DFT results

formula; space group; theory; average volume per atom [Å3/atom]
CoNbCl6; P1; r2SCAN+U+rVV10; 24.1
Sc2Pt2Sn intermetallic; Immm; DFT-r2SCAN; 19.4
Li2ZrCl6 (lithium zirconium chloride); R-3; r2SCAN+rVV10; 22.3
mercury tantalum sulfide (HgTaS2); P-6m2; DFT-r2SCAN; 22.6